Computed values

TcO2 (P21/c)
functional: r2SCAN meta-GGA
maximum atomic magnetic moment μ_max: 1.18 μ_B
μ_0M_s: 0.00 T
energy advantage of parallel spin alignment over the best alternative arrangement: -119 meV per magnetic atom